{"compound": "Bi on Cd2SeTe(001)", "method": "r2SCAN with HSE06 band edges", "remark": "this method failed a lab check: a barrier's change between two contacts on one III–V crystal; this method failed a lab check: a barrier's change between two nitrides or other such compounds on Si or Ge", "electron barrier [eV]": 0.348, "hole barrier [eV]": 0.749}